## Ti3Co3Ge2Si in P-62m, No. 189
SCAN results
total magnetic moment per atom: 0.2 μB/atom

## L11 NiCu
DFT (PBE) results
total magnetic moment per atom: 0.0 μB/atom

## CoNiGeO4 in C2/m, No. 12
PBE+U results
total magnetic moment per atom: 0.0 μB/atom

## CdMnTe2 in Cm
DFT (LDA) results
total magnetic moment per atom: 0.0 μB/atom